Computed values

When an In atom (neighbours O at 2.12, 2.14, 2.23 and 2.36 Å; H at 2.03 Å; nearest metal Ga at 2.90 Å; 1.84 Å from the defect) at an O vacancy holding one H (charge 0; as H on metal; the missing O was bonded to 1 In and 2 Ga; nearest metals In at 1.8 Å, Ga at 1.9 Å, Ga at 2.4 Å, Zn at 2.8 Å and In at 3.0 Å) in amorphous In-Ga-Zn-O (In:Ga:Zn = 2:3:1) is calculated with LAK on r²SCAN geometries (remark: not checked against measurements; a learned potential made the glass; the isotropic part lacks core polarization; this form is never the stable one in HSE06), the ¹¹⁵In isotropic hyperfine coupling constant is 932 MHz, the smallest-magnitude eigenvalue of the In-115 hyperfine matrix is 881 MHz, the second-strongest principal hyperfine coupling to the indium-115 nucleus is 896 MHz and the largest-magnitude principal value of the ¹¹⁵In hyperfine tensor is 1018 MHz. When an In atom (neighbours O at 2.08, 2.12, 2.14, 2.23 and 2.25 Å; nearest metal Ga at 3.09 Å; 5.1 Å from the defect) at an O vacancy (charge +1; the missing O was bonded to 3 Ga; nearest metals Ga at 1.8 Å, Ga at 2.2 Å, Ga at 2.2 Å, Ga at 2.7 Å and Ga at 3.4 Å) in amorphous In-Ga-O with In:Ga = 1:5 is calculated with HSE06 on r²SCAN geometries (remark: not checked against measurements; a learned potential made the glass; this method's Ga and In couplings were 30 to 70% too small in two measured radicals; the isotropic part lacks core polarization; this form is never the stable one in HSE06), the ¹¹⁵In isotropic hyperfine coupling constant is 70.1 MHz, the smallest-magnitude eigenvalue of the In-115 hyperfine matrix is 68.5 MHz, the second-strongest principal hyperfine coupling to the indium-115 nucleus is 68.7 MHz and the largest-magnitude principal value of the ¹¹⁵In hyperfine tensor is 72.9 MHz. When an In atom (neighbours O at 2.06, 2.11, 2.18, 2.26, 2.31 and 2.57 Å; nearest metal In at 3.08 Å; 4.98 Å from the defect) at an O vacancy (charge +1; the missing O was bonded to 1 In and 2 Ga; nearest metals Ga at 1.7 Å, Ga at 2.2 Å, In at 2.2 Å, In at 3.2 Å and Ga at 3.2 Å) in amorphous In-Ga-O with In:Ga = 3:1 is calculated with LAK on r²SCAN geometries (remark: not checked against measurements; a learned potential made the glass; the isotropic part lacks core polarization; this form is never the stable one in HSE06), the ¹¹⁵In isotropic hyperfine coupling constant is 93.0 MHz, the smallest-magnitude eigenvalue of the In-115 hyperfine matrix is 91.0 MHz, the second-strongest principal hyperfine coupling to the indium-115 nucleus is 91.0 MHz and the largest-magnitude principal value of the ¹¹⁵In hyperfine tensor is 98.0 MHz. When an In atom (neighbours O at 2.08, 2.09, 2.23, 2.23 and 2.25 Å; nearest metal Zn at 3.08 Å; 2.18 Å from the defect) at an O vacancy (charge +1; the missing O was bonded to 1 In and 2 Ga; nearest metals Ga at 1.7 Å, In at 2.2 Å, Ga at 2.5 Å, Zn at 3.0 Å and Ga at 3.5 Å) in low-density amorphous InGaZnO4 (5.53 g/cm³) is calculated with HSE06 on r²SCAN geometries (remark: not checked against measurements; a learned potential made the glass; it may ionize in a larger cell; this method's Ga and In couplings were 30 to 70% too small in two measured radicals; the isotropic part lacks core polarization; this form is never the stable one in HSE06), the ¹¹⁵In isotropic hyperfine coupling constant is 700 MHz, the smallest-magnitude eigenvalue of the In-115 hyperfine matrix is 671 MHz, the second-strongest principal hyperfine coupling to the indium-115 nucleus is 672 MHz and the largest-magnitude principal value of the ¹¹⁵In hyperfine tensor is 758 MHz. When an In atom (neighbours O at 2.06, 2.07, 2.10, 2.30 and 2.34 Å; nearest metal Ga at 3.08 Å; 5.64 Å from the defect) at an O vacancy (charge +1; the missing O was bonded to 1 In and 2 Zn; nearest metals Zn at 2.0 Å, Zn at 2.3 Å, In at 2.3 Å, Ga at 3.3 Å and Ga at 3.5 Å) in amorphous In-Ga-Zn-O (In:Ga:Zn = 1:1:2) is calculated with r2SCAN meta-GGA (remark: not checked against measurements; a learned potential made the glass; it may ionize in a larger cell; this method's Ga and In couplings were 30 to 70% too small in two measured radicals; the isotropic part lacks core polarization; this form is never the stable one in HSE06), the ¹¹⁵In isotropic hyperfine coupling constant is 153 MHz, the smallest-magnitude eigenvalue of the In-115 hyperfine matrix is 152 MHz, the second-strongest principal hyperfine coupling to the indium-115 nucleus is 153 MHz and the largest-magnitude principal value of the ¹¹⁵In hyperfine tensor is 154 MHz. We ran r2SCAN meta-GGA on an In atom (neighbours O at 2.05, 2.12, 2.13, 2.17 and 2.29 Å; nearest metal Ga at 3.06 Å; 5.7 Å from the defect) at an O vacancy (charge +1; the missing O was bonded to 2 Ga and 2 Zn; nearest metals Zn at 1.4 Å, Ga at 1.8 Å, Zn at 2.3 Å, Ga at 2.3 Å and Ga at 3.4 Å) in amorphous In-Ga-Zn-O (In:Ga:Zn = 1:3:2) (remark: not checked against measurements; a learned potential made the glass; this method's Ga and In couplings were 30 to 70% too small in two measured radicals; the isotropic part lacks core polarization; this form is never the stable one in HSE06) and found that its ¹¹⁵In isotropic hyperfine coupling constant is 41.2 MHz, its smallest-magnitude eigenvalue of the In-115 hyperfine matrix is 40.9 MHz, its second-strongest principal hyperfine coupling to the indium-115 nucleus is 41.1 MHz and its largest-magnitude principal value of the ¹¹⁵In hyperfine tensor is 41.5 MHz. We ran LAK on r²SCAN geometries on an In atom (neighbours O at 2.07, 2.14, 2.28 and 2.29 Å; nearest metal In at 2.98 Å; 1.96 Å from the defect) with the most spin in its sphere at an O vacancy (charge +1; the missing O was bonded to 3 In and 1 Ga; nearest metals In at 2.0 Å, In at 2.2 Å, In at 2.3 Å, Ga at 2.9 Å and Zn at 3.2 Å) in amorphous In-Ga-Zn-O (In:Ga:Zn = 3:1:2) (remark: not checked against measurements; a learned potential made the glass; the isotropic part lacks core polarization; this form is never the stable one in HSE06) and found that its ¹¹⁵In isotropic hyperfine coupling constant is 2553 MHz, its smallest-magnitude eigenvalue of the In-115 hyperfine matrix is 2479 MHz, its second-strongest principal hyperfine coupling to the indium-115 nucleus is 2484 MHz and its largest-magnitude principal value of the ¹¹⁵In hyperfine tensor is 2697 MHz. We ran LAK on r²SCAN geometries on an In atom (neighbours O at 2.11, 2.15, 2.19, 2.23, 2.25 and 2.49 Å; nearest metal Ga at 3.20 Å; 4.5 Å from the defect) at an O vacancy holding one H (charge 0; as H on metal; the missing O was bonded to 1 In, 1 Ga and 1 Zn; nearest metals Ga at 1.8 Å, In at 2.1 Å, Zn at 2.5 Å, Ga at 2.9 Å and Zn at 3.1 Å) in amorphous In-Ga-Zn oxide (In:Ga:Zn = 1:2:1) (remark: not checked against measurements; a learned potential made the glass; it may ionize in a larger cell; the isotropic part lacks core polarization; this form is never the stable one in HSE06) and found that its ¹¹⁵In isotropic hyperfine coupling constant is 210 MHz, its smallest-magnitude eigenvalue of the In-115 hyperfine matrix is 206 MHz, its second-strongest principal hyperfine coupling to the indium-115 nucleus is 206 MHz and its largest-magnitude principal value of the ¹¹⁵In hyperfine tensor is 218 MHz. When an In atom (neighbours O at 2.08, 2.11, 2.13 and 2.16 Å; nearest metal Zn at 3.13 Å; 2.22 Å from the defect) with the most spin in its sphere at an O vacancy (charge +1; the missing O was bonded to 3 In and 1 Ga; nearest metals Ga at 1.7 Å, In at 2.2 Å, In at 2.5 Å, In at 2.9 Å and In at 3.4 Å) in amorphous In-Ga-Zn-O (In:Ga:Zn = 3:1:1) is calculated with LAK on r²SCAN geometries (remark: not checked against measurements; a learned potential made the glass; the isotropic part lacks core polarization; this form is never the stable one in HSE06), the ¹¹⁵In isotropic hyperfine coupling constant is 1880 MHz, the smallest-magnitude eigenvalue of the In-115 hyperfine matrix is 1811 MHz, the second-strongest principal hyperfine coupling to the indium-115 nucleus is 1817 MHz and the largest-magnitude principal value of the ¹¹⁵In hyperfine tensor is 2013 MHz. When an In atom (neighbours O at 2.05, 2.07, 2.16, 2.17 and 2.22 Å; nearest metal Zn at 2.91 Å; 4.12 Å from the defect) at interstitial H (charge 0; as H on metal; nearest metals Zn at 1.7 Å, In at 2.1 Å, In at 3.0 Å, In at 3.1 Å and In at 3.2 Å) in amorphous In-Zn-O with In:Zn = 5:1 is calculated with HSE06 on r²SCAN geometries (remark: a learned potential made the glass; the structure isn't a minimum in HSE06; this method's Ga and In couplings were 30 to 70% too small in two measured radicals; the isotropic part lacks core polarization; this form is never the stable one in HSE06), the ¹¹⁵In isotropic hyperfine coupling constant is -37.3 MHz, the smallest-magnitude eigenvalue of the In-115 hyperfine matrix is -35.4 MHz, the second-strongest principal hyperfine coupling to the indium-115 nucleus is -38.0 MHz and the largest-magnitude principal value of the ¹¹⁵In hyperfine tensor is -38.6 MHz. We ran r2SCAN meta-GGA on an In atom (neighbours O at 2.14, 2.16, 2.19, 2.30, 2.37 and 2.40 Å; nearest metal Zn at 3.27 Å; 4.62 Å from the defect) at an O vacancy (charge +1; the missing O was bonded to 2 In and 1 Zn; nearest metals In at 1.9 Å, In at 2.0 Å, Zn at 2.1 Å, Zn at 3.4 Å and Zn at 3.4 Å) in amorphous In-Zn oxide (In:Zn = 1:1) (remark: not checked against measurements; a learned potential made the glass; it may ionize in a larger cell; this method's Ga and In couplings were 30 to 70% too small in two measured radicals; the isotropic part lacks core polarization; this form is never the stable one in HSE06) and found that its ¹¹⁵In isotropic hyperfine coupling constant is 95.5 MHz, its smallest-magnitude eigenvalue of the In-115 hyperfine matrix is 94.7 MHz, its second-strongest principal hyperfine coupling to the indium-115 nucleus is 94.8 MHz and its largest-magnitude principal value of the ¹¹⁵In hyperfine tensor is 97.1 MHz. We ran r2SCAN meta-GGA on an In atom (neighbours O at 2.09, 2.18, 2.19, 2.25, 2.30 and 2.37 Å; nearest metal Ga at 3.03 Å; 3.36 Å from the defect) at an O vacancy (charge +1; the missing O was bonded to 1 In, 1 Ga and 1 Zn; nearest metals In at 2.2 Å, Ga at 2.5 Å, Zn at 2.6 Å, Zn at 2.7 Å and In at 3.4 Å) in amorphous In-Ga-Zn oxide (In:Ga:Zn = 3:2:1) (remark: not checked against measurements; a learned potential made the glass; it may ionize in a larger cell; this method's Ga and In couplings were 30 to 70% too small in two measured radicals; the isotropic part lacks core polarization; this form is never the stable one in HSE06) and found that its ¹¹⁵In isotropic hyperfine coupling constant is 258 MHz, its smallest-magnitude eigenvalue of the In-115 hyperfine matrix is 256 MHz, its second-strongest principal hyperfine coupling to the indium-115 nucleus is 257 MHz and its largest-magnitude principal value of the ¹¹⁵In hyperfine tensor is 259 MHz.